Simulation summary

formula  case  method  remark  result
Lu–Pb pair (neutral atoms, isolated)  Φ = V/V_C, with V_C the bare-nucleus Coulomb repulsion, lowest electronic state found  scalar-relativistic r2SCAN  not checked against measurements; lacks spin-orbit coupling, which matters here  screening function χ at an internuclear separation of 2 Å 0.000111; screening function χ at an internuclear separation of 2.2 Å 2.25e-05; screening function χ at an internuclear separation of 2.4 Å -2.7e-05; screening function χ at an internuclear separation of 2.6 Å -5.31e-05
Re–Ir pair (neutral atoms, isolated)  Φ = V/V_C, with V_C the bare-nucleus Coulomb repulsion, lowest electronic state found  scalar-relativistic r2SCAN  not checked against measurements; lacks spin-orbit coupling, which matters here  screening function χ at an internuclear separation of 1.8 Å -6e-06; screening function χ at an internuclear separation of 2 Å -8.18e-05